Calculated properties

* underdense amorphous InGaZnO4 of density 5.53 g/cm³, O atom (bonded to 1 In, 1 Ga and 2 Zn; 2.95 Å from the defect) at an O vacancy holding two H (charge +2; as one H on metal and a hydroxyl; the missing O was bonded to 4 In; nearest metals In at 2.3 Å, In at 2.3 Å, In at 2.3 Å, In at 2.6 Å and Ga at 3.6 Å): HSE06 on r2SCAN geometries (remark: such values missed their lab check; a learned potential made the glass) nuclear quadrupole coupling constant C_Q of ¹⁷O 4.11 MHz